Simulation summary

1. (101) surface of α-cristobalite SiO2 with 4.9 Q³ silanols/nm², band of the antisymmetric Hf-Cl stretch of Cl bonded to Hf (mixed with the skeletal bend at Si bonded to four O; 2 modes per cell) at the reacting site after the step Si-O-H* + HfCl4 → Si-O-HfCl3* + HCl (earlier: SiCl4 binds at O-H and loses Cl as HCl, then H2O replaces the grafted group's Cl with OH, releasing HCl (three times)), 1.6 nm² cell: PBEsol (remark: the product may have lower forms) mean bond length ⟨r⟩ of the stretching bonds 2.377 angstrom